Simulation summary

Within PBEsol, Zn₃CdS₄ (P-43m, no. 215) is found to have a mixing enthalpy with respect to F-43m CdS and F-43m ZnS of 14.28 meV per atom.

ZnCdS₂ (P-4m2, no. 115) was studied in LDA (remark: doubtful: it includes the strain energy of another functional's geometry), where its mixing enthalpy with respect to F-43m CdS and F-43m ZnS equals 16.11 meV per atom.